First-principles data

Task: estimate the r²SCAN result for HoTaO4 (P2/c).
Answer: theoretical density 9.40 g/cm3 and energy relative to the most stable decomposition products -69 meV per atom

Q: What does r2SCAN+rVV10 give for Tl2PtSiS4 (I4/mcm)?
A: The theoretical density is 6.82 g/cm3, the energy relative to the most stable decomposition products is 28 meV per atom and the cohesion energy is 4.11 eV per atom.